CdGaAsS (Pca21) by DFT-r2SCAN -> magnetic moment per atom 0.0 μB/atom
Ni3Ge4 (C2/m) by DFT-r2SCAN -> compression modulus 140 GPa
TaMo3 (Pm-3n) by DFT-r2SCAN -> magnetic moment per atom 0.0 μB/atom
Cs2Gd4Cu4S9 (C2/m) by DFT-r2SCAN -> compression modulus 42 GPa
CaNb2O4 (Pbcm) by PBE0 -> ε_inf 7.58, minimum optical phonon frequency at q = 0 47 cm⁻¹, highest Γ-point phonon frequency including LO–TO splitting 737 cm⁻¹
cubic Rb2Te by HSEsol -> formation enthalpy -1.1 eV per atom
Hf2ZrGeO8 (I-42m) by DFT-r2SCAN -> calculated density 8.26 g/cm³, formation energy with respect to competing phases 11 meV atom⁻¹, cohesive energy 7.04 eV per atom
LuMn4Al8 (I4/mmm) by Meep, on r2SCAN -> extinction ratio of the wire-grid polariser at a wavelength of 193 nm 17.7 dB, WGP transmittance at 193 nm 34 %